First-principles data

- ZrH2Si2O5 (space group C2): r2SCAN+D4 calculated smallest direct bandgap minus fundamental bandgap of an isolated layer 0.00 eV, single-layer E_vac − E_VBM (E_vac − E_F for a metal) 8.04 eV, vacuum level offset ΔE_vac between the two sides of an isolated layer 0.00 eV, calculated E_g(monolayer) − E_g(bulk) 0.43 eV, areal magnetization of an isolated monolayer 0 μB per nm²
- matlockite-type bismuth oxide bromide: rev-vdW-DF2 calculated smallest direct bandgap minus fundamental bandgap of an isolated layer 0.41 eV, single-layer E_vac − E_VBM (E_vac − E_F for a metal) 7.46 eV, vacuum level offset ΔE_vac between the two sides of an isolated layer 0.00 eV, calculated E_g(monolayer) − E_g(bulk) 0.29 eV, areal magnetization of an isolated monolayer 0 μB per nm²
- Pb2PoBr2 (space group R-3m): rev-vdW-DF2 calculated smallest direct bandgap minus fundamental bandgap of an isolated layer 0.00 eV, single-layer E_vac − E_VBM (E_vac − E_F for a metal) 6.39 eV, vacuum level offset ΔE_vac between the two sides of an isolated layer 0.00 eV, calculated E_g(monolayer) − E_g(bulk) 0.10 eV, areal magnetization of an isolated monolayer 0 μB per nm²
- SbAsTe (space group Pc): r2SCAN+D4 calculated smallest direct bandgap minus fundamental bandgap of an isolated layer 0.19 eV, single-layer E_vac − E_VBM (E_vac − E_F for a metal) 4.98 eV, vacuum level offset ΔE_vac between the two sides of an isolated layer 0.00 eV, calculated E_g(monolayer) − E_g(bulk) 1.38 eV, areal magnetization of an isolated monolayer 0 μB per nm²
- AcHCl2 (space group P63/mmc): rev-vdW-DF2 calculated smallest direct bandgap minus fundamental bandgap of an isolated layer 0.35 eV, single-layer E_vac − E_VBM (E_vac − E_F for a metal) 7.49 eV, vacuum level offset ΔE_vac between the two sides of an isolated layer 0.00 eV, calculated E_g(monolayer) − E_g(bulk) 0.15 eV, areal magnetization of an isolated monolayer 0 μB per nm²
- copper niobium sulfide (space group I-42m): r2SCAN+rVV10 calculated smallest direct bandgap minus fundamental bandgap of an isolated layer 0.65 eV, single-layer E_vac − E_VBM (E_vac − E_F for a metal) 5.71 eV, vacuum level offset ΔE_vac between the two sides of an isolated layer 0.00 eV, calculated E_g(monolayer) − E_g(bulk) 0.14 eV, areal magnetization of an isolated monolayer 0 μB per nm²
- Lu(OH)Cl2 (space group P2_1/m): r2SCAN+D4 calculated smallest direct bandgap minus fundamental bandgap of an isolated layer 0.06 eV, single-layer E_vac − E_VBM (E_vac − E_F for a metal) 8.32 eV, vacuum level offset ΔE_vac between the two sides of an isolated layer 0.00 eV, calculated E_g(monolayer) − E_g(bulk) 0.32 eV, areal magnetization of an isolated monolayer 0 μB per nm²
- LiDFP (space group C2/m): rev-vdW-DF2 calculated smallest direct bandgap minus fundamental bandgap of an isolated layer 0.00 eV, single-layer E_vac − E_VBM (E_vac − E_F for a metal) 8.21 eV, vacuum level offset ΔE_vac between the two sides of an isolated layer 0.00 eV, calculated E_g(monolayer) − E_g(bulk) 0.25 eV, areal magnetization of an isolated monolayer 0 μB per nm²